Formula & Symmetry & Theory & Result \\
\hline
Mg$_3$Pd$_{12}$Cu & P4/mmm, #123 & r2SCAN & electric field gradient V$_{zz}$ at Cu -0.27 ×10²¹ V/m²; EFG asymmetry parameter η at the Cu site 0.00; modulus of the copper nuclear quadrupole coupling e²Qq/h 1.44 MHz; highest NQR transition frequency for Cu 0.721 MHz \\
C$_9$H$_{11}$FN$_2$O$_3$ & P$\bar{1}$, #2 & r2SCAN+rVV10 & C44 6.3 GPa; C55 8.8 GPa; C66 6.9 GPa; C14 -3.0 GPa; C15 6.0 GPa; C16 -6.2 GPa \\
C$_4$H$_{10}$BaN$_8$O$_6$ & P$\bar{1}$, #2 & r2SCAN+rVV10 & number of 2p electrons per nitrogen atom in filled states 3.3; normalized first moment of the occupied N 2p projected density of states about the VBM -4.92 eV; number of 1s electrons per hydrogen atom in filled states 0.4; normalized first moment of the occupied H 1s projected density of states about the VBM -7.54 eV \\
TlAgCeCl6 & P-31c & HSE06 & calculated VBM–CBM gap 1.7 eV \\
LiSr$_3$OsO$_6$ & R$\bar{3}$c, #167 & r2SCAN & E$_{hull}$ 0.0 meV atom⁻¹; crystal binding energy relative to isolated atoms 5.40 eV atom⁻¹; theoretical density 6.14 g/cm³; formation energy with SOC -2.475 eV atom⁻¹ \\
Y$_2$AgP$_2$O & C2/m, #12 & r2SCAN shifted to the HSE06 gap & calculated onset–gap separation (E$_{onset}$ − E$_{gap}$) 0.09 eV; direct optical absorption onset E$_{onset}$ at 10 μm⁻¹ 1.91 eV; α$_{direct}$ at λ = 589 nm 20 per μm; limiting efficiency of a 0.5-micrometre-thick solar cell based on the direct absorption spectrum 6.9 % \\
Fe$_6$AlSn & P4/mmm, #123 & r2SCAN & N(E$_F$) including spin-orbit coupling 0.51 per eV per atom \\
Ba$_2$PdGa$_3$Ge$_4$ & P$\bar{4}$m2, #115 & r2SCAN & interband contribution to ε$_2$ at 0.5 eV 82; interband contribution to ε$_2$ at 0.75 eV 42; interband contribution to ε$_2$ at 1 eV 34; interband contribution to ε$_2$ at 1.25 eV 28; interband contribution to ε$_2$ at 1.5 eV 21; interband contribution to ε$_2$ at 2 eV 18 \\
Bi10Se3 & R-3m & r2SCAN+rVV10 & mean Bader effective charge Q$_B$ of Bi 0.24 e; mean Bader effective charge Q$_B$ of Se -0.78 e \\
PdIrO$_4$ & P2/m, #10 & HSE06 & calculated VBM–CBM gap 0.0 eV \\
Ra3Mn2RuO9 & R3m & r2SCAN+U & m$_e$* 41.00 m_0 \\
schmitterite (UTeO$_5$) & Pbcm, #57 & r2SCAN+rVV10 & number of 5p electrons per tellurium atom in filled states 1.8; normalized first moment of the occupied Te 5p projected density of states about the VBM -4.10 eV; number of 2p electrons per oxygen atom in filled states 4.7; normalized first moment of the occupied O 2p projected density of states about the VBM -2.48 eV \\
CdPdPt$_2$O$_6$ & Cmmm, #65 & r2SCAN & E$_{hull}$ 0.0 meV atom⁻¹; crystal binding energy relative to isolated atoms 4.21 eV atom⁻¹; theoretical density 10.02 g/cm³; formation energy with SOC -0.865 eV atom⁻¹ \\
CsCeTe2 & R-3m & r2SCAN+rVV10 & crystal binding energy relative to isolated atoms 4.21 eV atom⁻¹; theoretical density 5.21 g/cm³; formation energy with SOC -1.672 eV atom⁻¹ \\
Ca2GaAlO5 & Ima2 & r2SCAN shifted to the HSE06 gap & refractive index at 589 nm for light polarized along a 1.86; RI at 589 nm (along b) 1.81; c-axis refractive index at 589 nm 1.81 \\
NbAsSe$_3$ & Pnma, #62 & r2SCAN+rVV10 & ρλ along the worst axis 314 ×10⁻¹⁶ Ω m² \\